Simulation summary

| Crystal | Symmetry | Method | Average volume per atom [Å3/atom] |
|---|---|---|---|
| Hf2Mn3Nb | P4/mmm, No. 123 | GGA-PBEsol | 15 |
| As3CsMg4 | P4/mmm, No. 123 | HSE06 | 27 |
| Au3GaSn | P2_1/m, No. 11 | GGA-PBEsol | 20 |
| CuRh3 | P-6m2, No. 187 | r²SCAN | 13 |